Calculated properties

Formula & Space group & Case & Theory & Remark & Result \\
\hline
Cu1 Pt2 Zn1 & Fm-3m, #225 & - & r2SCAN+D3(BJ)-ATM & - & density of states within about 0.2 eV of the Fermi level 0.158 states/eV per atom; mean Fermi velocity 10.78 10⁵ m/s \\
Rh1 Ta1 & P21/m, #11 & - & DFT-r2SCAN & - & density of states within about 0.2 eV of the Fermi level 0.629 states/eV per atom; mean Fermi velocity 4.809 10⁵ m/s; Drude plasma energy (mean over directions) 5.360 eV; resistivity times mean free path, ρλ (mean over directions) 9.635 10⁻¹⁶ Ω m² \\
Al2 Ru3 Si1 & P4/mmm, #123 & cell parameters taken from Co3Al2Si & DFT-r2SCAN & - & density of states within about 0.2 eV of the Fermi level 0.446 states/eV per atom \\
FeGeO3 (iron metagermanate) & Pmma, #51 & cell parameters taken from CuGeO3 & DFT (LDA) & - & density of states within about 0.2 eV of the Fermi level 0.854 states/eV per atom; spin polarisation near the Fermi level -84.35 %; largest spin moment on one atom 3.502 μB \\
YPd2Ge2 & I4/mmm & +1% uniaxial strain along [100], other dimensions held & vdW-DF3-opt1 & - & density of states within about 0.2 eV of the Fermi level 0.517 states/eV per atom \\
Al3 Rh1 & Pm-3n, #223 & - & MS-B86bl & - & density of states within about 0.2 eV of the Fermi level 0.166 states/eV per atom \\
Ba2 Sb1 & I4/mmm, #139 & -0.5% [110] uniaxial strain & DFT-HSE06 & doubtful & density of states within about 0.2 eV of the Fermi level 0.386 states/eV per atom \\
Au1 Ba2 Cu1 O4 & P4/mmm, #123 & -1% (100) biaxial strain & PBEsol+D3(BJ) & - & density of states within about 0.2 eV of the Fermi level 0.708 states/eV per atom; largest spin moment on one atom 0.000 μB \\
Ba1 Ga1 In1 Mg2 & I4mm, #107 & - & OFR2 & - & density of states within about 0.2 eV of the Fermi level 0.487 states/eV per atom \\
Nb2 Sc1 Zn6 & P6/mmm, #191 & - & DFT (LDA) & - & density of states within about 0.2 eV of the Fermi level 0.672 states/eV per atom \\
HfZr4 & I4/m & - & DFT-r2SCAN & - & density of states within about 0.2 eV of the Fermi level 1.419 states/eV per atom; Drude plasma energy (mean over directions) 5.350 eV; Drude plasma energy (in the basal plane) 5.363 eV; Drude plasma energy (along c) 5.325 eV; resistivity times mean free path, ρλ (mean over directions) 7.828 10⁻¹⁶ Ω m²; resistivity times mean free path, ρλ (in the basal plane) 7.837 10⁻¹⁶ Ω m² \\
YO & P63/mmc & - & LAK & - & density of states within about 0.2 eV of the Fermi level 0.332 states/eV per atom \\
InGaAsBi & P-4m2 & - & DFT-HSE06 & - & density of states within about 0.2 eV of the Fermi level 0.021 states/eV per atom; shear modulus (Hill average) 26.65 GPa; Young's modulus (Hill average) 67.69 GPa; elastic constant C11 90.00 GPa; elastic constant C12 19.92 GPa; elastic constant C13 36.26 GPa \\
Cr1 Ga2 S4 & P-3m1, #164 & +0.75% (0001) biaxial strain & DFT-r2SCAN & - & density of states within about 0.2 eV of the Fermi level 0.512 states/eV per atom; spin polarisation near the Fermi level 77.59 %; largest spin moment on one atom 3.651 μB \\
C2 Zr3 & P-3m1, #164 & - & rev-vdW-DF2 & - & density of states within about 0.2 eV of the Fermi level 0.491 states/eV per atom \\
TaVCrRu & P4mm & - & DFT-HSE06 & - & density of states within about 0.2 eV of the Fermi level 0.221 states/eV per atom; mean Fermi velocity 4.923 10⁵ m/s \\
Al1 Cu2 W1 & P4/mmm, #123 & - & DFT (LDA) & - & density of states within about 0.2 eV of the Fermi level 0.250 states/eV per atom; mean Fermi velocity 6.935 10⁵ m/s \\
Al3 Cu1 Lu2 & Cm, #8 & - & DFT-r2SCAN & - & density of states within about 0.2 eV of the Fermi level 0.553 states/eV per atom; Drude plasma energy (mean over directions) 3.990 eV; resistivity times mean free path, ρλ (mean over directions) 15.18 10⁻¹⁶ Ω m² \\
N1 Sc6 Sn2 & Fm-3m, #225 & - & DFT-PBEsol & - & density of states within about 0.2 eV of the Fermi level 1.033 states/eV per atom; shear modulus (Hill average) 44.84 GPa; Young's modulus (Hill average) 114.8 GPa; elastic constant C11 126.3 GPa; elastic constant C12 67.29 GPa; elastic constant C44 59.33 GPa \\
Mo1 Pt1 Zr2 & Fm-3m, #225 & - & DFT-HSE06 & - & density of states within about 0.2 eV of the Fermi level 0.330 states/eV per atom; mean Fermi velocity 4.675 10⁵ m/s \\
Al2 Cu1 Ir1 & Fm-3m, #225 & - & DFT-r2SCAN & - & density of states within about 0.2 eV of the Fermi level 0.345 states/eV per atom; mean Fermi velocity 8.508 10⁵ m/s; Drude plasma energy (mean over directions) 7.351 eV; resistivity times mean free path, ρλ (mean over directions) 8.474 10⁻¹⁶ Ω m² \\
Al1 Mo1 Ni1 Ti1 & F-43m, #216 & - & SOGGA11 & - & density of states within about 0.2 eV of the Fermi level 1.261 states/eV per atom; mean Fermi velocity 2.147 10⁵ m/s \\
C1 S3 Sc4 & Cmmm, #65 & - & LDA (VWN) & - & density of states within about 0.2 eV of the Fermi level 0.337 states/eV per atom \\
HfAgGe & P-6m2 & - & DFT-r2SCAN & - & density of states within about 0.2 eV of the Fermi level 0.521 states/eV per atom; Drude plasma energy (mean over directions) 3.114 eV; Drude plasma energy (in the basal plane) 2.740 eV; Drude plasma energy (along c) 3.752 eV; resistivity times mean free path, ρλ (mean over directions) 20.00 10⁻¹⁶ Ω m²; resistivity times mean free path, ρλ (in the basal plane) 27.99 10⁻¹⁶ Ω m² \\